DFT results

transition-state theory on optB88-vdW//r²SCAN+rVV10 predicts that the reaction Mo(NtBu)2(NMe2)* + H2 → MoH(NtBu)2* + HNMe2 on Cu2O(100) with 5.6 bridging OH per nm² (a model of copper's native oxide), carrying the product of O-H* + Mo(NtBu)2(NMe2)2 → O-Mo(NtBu)2(NMe2)* + HNMe2 (1.43 nm² cell, gas at 10 Pa) (remark: not checked against measurements) has a Arrhenius activation energy of desorption of the gaseous product (250 °C) of 0.83 eV and a log10 of the rate constant of desorption of the gaseous product in s⁻¹ (250 °C) of 9.6.

transition-state theory on r²SCAN+rVV10 gives H2O adsorbed on a full inhibitor layer of aniline (bound by aniline + OH* → C6H6N* + H2O; 4.2 per nm²) on a-HfO₂ (6.7 OH/nm²) (1.19 nm² periodic slab model) (remark: this method missed its lab check on layers' densities and losses; one patch of a glass that a learned potential made) a Arrhenius activation energy of molecular desorption (250 °C) of 0.95 eV, a log10 of the prefactor of molecular desorption in s⁻¹ (250 °C) of 16.2, a log10 of the rate constant of molecular desorption in s⁻¹ (150 °C) of 4.9, a log10 of the rate constant of molecular desorption in s⁻¹ (250 °C) of 7.1, a log10 of the rate constant of molecular desorption in s⁻¹ (350 °C) of 8.6 and a log10 of the rate constant of molecular desorption in s⁻¹ (450 °C) of 9.6.

r²SCAN+rVV10 gives the reaction [C6H5N]H* + InCp → [C6H5N]In* + CpH (InCp = (cyclopentadienyl)indium) at a full inhibitor layer of aniline (bound by aniline + OH* → C6H6N* + H2O; 4.5 per nm²), less one molecule per cell, on amorphous Al2O3 with 7.2 OH per nm² (1.11 nm² cell) (remark: not checked against measurements; one patch of a glass that a learned potential made; the slab has a lower form) a transition-state energy (relative to the separated reactants) of 0.98 eV, an activation barrier (from the adsorbed state) of 1.43 eV, a reaction energy (from the separated reactants to the adsorbed products) of 0.46 eV and a reaction energy (from the separated reactants to the separated products) of 0.99 eV.

transition-state theory on optB88-vdW//r²SCAN+rVV10 gives the reaction Hf(NMe2)4 → Hf(NMe2)3* + NMe2* (Hf(NMe2)4 = tetrakis(dimethylamido)hafnium) at a full inhibitor layer of octylphosphonic acid (bound by OctPO3H2 → PC8H18O3* + ½ H2; 5.4 per nm²), less one molecule per cell, on bare W(110) (1.48 nm² cell, gas at 10 Pa) (remark: not checked against measurements; a surface atom is drawn up, over an unknown barrier; from a constrained structure, not a true saddle; the inhibitors move aside, over an unknown barrier; the reference layer relaxed to a lower form; with estimated vibrations) a log10 of the rate constant of the reaction from the adsorbed state in s⁻¹ (250 °C) of -87.7.

rev-vdW-DF2//r²SCAN+rVV10 predicts that the reaction [C2H5S2]* + Ru(tmm)(CO)3 → [C2H5S2]Ru(tmm)(CO)2* + CO (Ru(tmm)(CO)3 = tricarbonyl(trimethylenemethane)ruthenium) at a full inhibitor layer of 1,2-ethanedithiol (bound by ethanedithiol → C2H5S2* + ½ H2; 3.2 per nm²) on clean ruthenium (0001) surface (1.57 nm² periodic slab model) (remark: not checked against measurements; a spectator ligand has slipped on or left its metal) has a reaction energy (from the separated reactants to the adsorbed products) of -0.63 eV.

RPBE//r²SCAN+rVV10 predicts that the reaction CoCp(CO)2 → Co(C5H5)(CO)* + CO* (CoCp(CO)2 = dicarbonyl(cyclopentadienyl)cobalt) on bare Mo(110) (1.12 nm² cell) (remark: r2SCAN+rVV10 missed its lab check on barriers) has a transition-state energy (relative to the separated reactants) of -1.92 eV.

optB88-vdW//r²SCAN+rVV10 predicts that H2 adsorbed on a full inhibitor layer of thiophene (bound by thiophene → C4H3S* + ½ H2; 4.7 per nm²) on clean copper (111) surface (1.48 nm² periodic slab model) (remark: r2SCAN+rVV10 missed its lab check on layers' densities and losses) has a molecular adsorption energy (negative if bound) of -0.07 eV.

transition-state theory on HSE06-D3(BJ)//r²SCAN+rVV10 predicts that the reaction Mo(CO)3(cht·H)* + H2 → MoH(CO)3(cht·H)* + H* (with that H on an atom that held the fragment) on amorphous TiO2 with 4.1 OH per nm², carrying the product of O-H* + Mo(cht)(CO)3 → O-Mo(CO)3(cht·H)* (1.46 nm² cell, gas at 10 Pa) (remark: not checked against measurements; a higher saddle may lie on the way; one patch of a glass that a learned potential made; with estimated vibrations) has a Arrhenius activation energy of the reaction from the adsorbed state (250 °C) of 0.96 eV, a log10 of the rate constant of the reaction from the adsorbed state in s⁻¹ (250 °C) of 8.0, a log10 of the reverse rate constant in s⁻¹ (250 °C) of 5.6 and a log10 of the forward rate per site in s⁻¹, ignoring the reverse reaction (250 °C) of -0.6.

rev-vdW-DF2//r²SCAN+rVV10 predicts that the reaction Ru(cymene)(chd) → Ru(chd)* + cymene* (Ru(cymene)(chd) = (1,3-cyclohexadiene)(p-cymene)ruthenium) at a full inhibitor layer of butanethiol (bound by BuSH → C4H9S* + ½ H2; 5.6 per nm²) on clean (100)-oriented TiN surface (1.78 nm² periodic slab model) (remark: not checked against measurements; a structure isn't fully relaxed; a surface atom is drawn up, over an unknown barrier; its electronic state is in doubt; the reference layer relaxed to a lower form; the top may be a constrained point on the way into the layer) has a transition-state energy (relative to the separated reactants) of 8.38 eV and a shift of the transition-state energy by the inhibitor (inhibited less uninhibited surface, each at its best site) of 8.35 eV.

r²SCAN+rVV10 predicts that dicarbonyl(cyclopentadienyl)cobalt adsorbed on a full inhibitor layer of acetylacetone (enol) (bound by Hacac → C5H7O2* + ½ H2; 2.7 per nm²), less one molecule per cell, on bare Co(0001) (1.47 nm² cell) has a shortest distance from the molecule's C to the surface's Co of 1.92 Å, a height of the precursor's Co above the undisturbed layer's top heavy atom of -0.9 Å and a net Bader charge of the adsorbed molecule of -1.29 e.

transition-state theory on rev-vdW-DF2//r²SCAN+rVV10 gives the reaction [C8H17O3P]H* + Hf(NMe2)4 → [C8H17O3P]Hf(NMe2)3* + HNMe2 (Hf(NMe2)4 = tetrakis(dimethylamido)hafnium) at a full inhibitor layer of octylphosphonic acid (bound by OctPO3H2 + OH* → PC8H18O3* + H2O; 4.1 per nm²), less one molecule per cell, on a-SiO₂ (4.1 OH/nm²) (in-plane cell area 1.45 nm², pressure of the gas 10 Pa) (remark: not checked against measurements; a higher saddle may lie on the way; an unconfirmed saddle; one patch of a glass that a learned potential made; the reference layer relaxed to a lower form; the slab has a lower form; with estimated vibrations) a Arrhenius activation energy of the reaction from the adsorbed state (250 °C) of 0.43 eV, a log10 of the rate constant of the reaction from the adsorbed state in s⁻¹ (250 °C) of 8.2, a log10 of the reverse rate constant in s⁻¹ (250 °C) of 4.2 and a log10 of the reaction probability per collision (250 °C) of -5.1.

transition-state theory on rev-vdW-DF2//r²SCAN+rVV10 predicts that methoxo(methyl)bis(methylcyclopentadienyl)hafnium adsorbed on (110) face of silicon in which every outermost atom carries one hydrogen atom (in-plane cell area 1.25 nm², pressure of the gas 10 Pa) (remark: not checked against measurements) has a log10 of the equilibrium fractional coverage by the intact molecule, ignoring reactions (250 °C) of -9.5.